DFT results

| Compound | Functional | Remark | Longitudinal speed of sound [km/s] | Transverse speed of sound [km/s] |
|---|---|---|---|---|
| a-Si-Ca-B-Y-O-N (cation ratio Si:Ca:B:Y = 53:23:16:8, N/(N+O) = 0.39) | r2SCAN+rVV10 | a learned potential made the glass | 6.50 | 3.50 |
| a-Si-B-O-N (cation ratio Si:B = 54:46, N/(N+O) = 0.1) | r2SCAN+rVV10 | a learned potential made the glass | 5.23 | 3.01 |
| a-B-Al-O-N (cation ratio B:Al = 70:30, N/(N+O) = 0.32) | r2SCAN+rVV10 | a learned potential made the glass | 6.88 | 3.90 |
| a-Si-Al-Mg-B-O-N (cation ratio Si:Al:Mg:B = 61:15:13:11, N/(N+O) = 0.45) | r2SCAN+rVV10 | a learned potential made the glass | 8.03 | 4.63 |
| a-Al-B-O-N (cation ratio Al:B = 67:33, N/(N+O) = 0.38) | r2SCAN+rVV10 | a learned potential made the glass | 8.59 | 4.79 |
| a-Si-B-O-N (cation ratio Si:B = 78:22, N/(N+O) = 0.36) | r2SCAN+rVV10 | a learned potential made the glass | 7.31 | 4.28 |
| amorphous Si35Al31B20P14 oxide | r2SCAN+rVV10 | a learned potential made the glass | 5.62 | 3.27 |
| amorphous Li35Si30B27Al8 oxide | r2SCAN+rVV10 | a learned potential made the glass | 5.49 | 3.18 |
| a-Al-B-Si-O-N (cation ratio Al:B:Si = 54:26:20, N/(N+O) = 0.5) | r2SCAN+rVV10 | a learned potential made the glass | 8.43 | 4.71 |